Calculated properties

r²SCAN+rVV10 with PBEsol's Born charges and ε∞ gives W-substituted SrTiO3 perovskite (1 W replacing Ti, 1 Sr vacancy, 4-f.u. cell) (lowest arrangement found, stress-free, space group P1, pseudocubic axes a ≤ b ≤ c, single domain at 0 K and fixed strain) (remark: this method missed its lab check; the cell is polar, so this may be a frozen ferroelectric's response; omits the quantum motion that keeps real SrTiO3 non-polar) a ΔD/(ε0 ΔE) along a between E = ±1 MV/cm of 166, an induced polarization along the a axis at 1 MV/cm for the stiffer field polarity of 11.47 μC/cm2, an ESD at 1 MV/cm along a (stiffer bias polarity) of 4.88 J/cm³, a P(1 MV/cm) − P(0) along a in the softer sense of 17.73 μC/cm2 and an ESD at 1 MV/cm along a (softer bias polarity) of 7.82 J/cm³.
DFT-PBEsol gives N-substituted TiO2 (rutile phase, 2 N replacing O, 1 O vacancy, 16 f.u. cell) (lowest arrangement found, stress-free, space group Cm, the ideal rutile cell's axes a ≤ b, single domain at 0 K and fixed strain) (remark: the same calculation in r2SCAN+rVV10 missed its lab check; seems to include a switch that may be irreversible; the cell is polar, so this may be a frozen ferroelectric's response; undoped rutile TiO2 comes out much too soft) a large-signal εr (E ∥ c, ±1 MV/cm) of 328, a ΔPc at 1 MV/cm (E ∥ c, stiffer sense) of 18.04 μC/cm2, a capacitive energy density on charging to 1 MV/cm along +c or −c, whichever is dielectrically stiffer of 7.10 J/cm³, a field-induced polarisation along c at 1 MV/cm, softer sense of 39.86 μC/cm2 and a dielectric energy storage density at 1 MV/cm along the more polarizable of the +c and −c directions of 13.83 J/cm³.
r²SCAN+rVV10 with PBEsol's Born charges and ε∞ gives rutile TiO2 ((111) film strained 50% of the way to the lattice of MoO2, space group C2/c, the ideal rutile cell's axes a ≤ b, single domain at 0 K and fixed strain) (remark: this method missed its lab check; undoped rutile TiO2 comes out much too soft) an out-of-plane dielectric constant between fields of ±1 MV/cm of 165, a through-thickness polarization induced by a 1 MV/cm field of 14.54 μC/cm2 and an ESD (1 MV/cm, field normal to film) of 6.99 J/cm³.
DFT-PBEsol gives the anatase phase of TiO2 ((112) film at 0% biaxial strain, space group I41/amd, the ideal anatase cell's axes a ≤ b, single domain at 0 K and fixed strain) (remark: the same calculation in r2SCAN+rVV10 missed its lab check) an out-of-plane dielectric constant between fields of ±1 MV/cm of 54.7, a through-thickness polarization induced by a 1 MV/cm field of 4.76 μC/cm2 and an ESD (1 MV/cm, field normal to film) of 2.39 J/cm³.
DFT (LDA) predicts that a rutile (001) TiO2/GeO2 SL (2 and 2 cation planes in turn, stress-free, space group P-421m, the ideal rutile cell's axes a ≤ b, single domain at 0 K and fixed strain) (remark: the same calculation in r2SCAN+rVV10 missed its lab check; undoped rutile TiO2 comes out much too soft) has an out-of-plane dielectric constant between fields of ±1 MV/cm of 29.2, an out-of-plane polarisation induced by a field of 1 MV/cm of 2.49 μC/cm2 and an energy storage density at 1 MV/cm perpendicular to the layers of 1.25 J/cm³.
DFT (LDA) gives TiO2 (rutile phase, 8-f.u. supercell, 1 Ti replaced with Sn) ((001) film at -2% biaxial strain, space group Immm, the ideal rutile cell's axes a ≤ b, single domain at 0 K and fixed strain) (remark: the same calculation in r2SCAN+rVV10 missed its lab check; functionals give different space groups; undoped rutile TiO2 comes out much too soft) an out-of-plane dielectric constant between fields of ±1 MV/cm of 140, a through-thickness polarization induced by a 1 MV/cm field of 12.33 μC/cm2 and an ESD (1 MV/cm, field normal to film) of 5.80 J/cm³.
r²SCAN+rVV10 with PBEsol's Born charges and ε∞ predicts that anatase TiO2 with 1 Ti replaced by Si in a supercell of 8 formula units ((001) film at -2% biaxial strain, space group P-42m, the ideal anatase cell's axes a ≤ b, single domain at 0 K and fixed strain) (remark: this method missed its lab check; its symmetry isn't settled) has an out-of-plane dielectric constant between fields of ±1 MV/cm of 26.3, a through-thickness polarization induced by a 1 MV/cm field of 2.24 μC/cm2 and an ESD (1 MV/cm, field normal to film) of 0.95 J/cm³.
DFT-PBEsol predicts that RP Ca4Zr3O10 (stress-free, space group P21/c, the ideal Ruddlesden-Popper cell's axes a ≤ b, single domain at 0 K and fixed strain) (remark: not checked against measurements; the Ruddlesden-Popper cell can't hold tilts that may lower it) has a differential permittivity along b averaged over fields from −1 to +1 MV/cm of 28.2, a P_ind along b at 1 MV/cm of 2.41 μC/cm2 and a dielectric energy density at an applied field of 1 MV/cm in the b direction of 1.20 J/cm³.